HgSnS in P3m1, (11-20) surface, 7.9 Å film; r2SCAN (remark: doubtful: the reference from which the result counts may be unsound); surface formation energy 0.13 J m⁻²
NbSn2S4Se2 in C2/m; TASK; density of states within about 0.4 eV of the Fermi energy 0.248 states/eV per atom
Sr2AlGeP in P2_1/m, (010) surface plane, 4.2 Å film; HSE06; calculated band gap E_g 0.76 eV
Ni2Cu3In5 in Cm; PBEsol; V/N 16.4 A^3/atom
ordered AlP0.25As0.25Sb0.5 in Amm2; r2SCAN; reciprocal of the direction-averaged inverse hole effective mass 0.241 m₀; polycrystalline shear modulus in the Voigt-Reuss-Hill approximation 39.15 GPa; VRH Young's modulus 98.36 GPa; Poisson's ratio (Voigt–Reuss–Hill average) 0.256; estimated Vickers hardness (empirical correlation) 5.912 GPa; speed of sound (longitudinal, polycrystalline) 5.649 km/s
SnPtO4 in I41md, (110) surface, 6.9 Å film; r2SCAN; electron affinity χ 6.52 eV
TiTe in P4/nmm, sheet, 1 layer; PBEsol+DMFT; maximum dynamically screened moment of a d shell in the paramagnetic state 0.228 μ_B; maximum instantaneous local moment of a d shell 1.652 μ_B; ratio of the quasiparticle effective mass to the band mass 1.245
Li4Ca2MgSi2N6 in C2/m, In substituting for Si, 1 in 4; LDA (remark: doubtful: it includes the strain energy of another functional's geometry); substitution energy 6.26 eV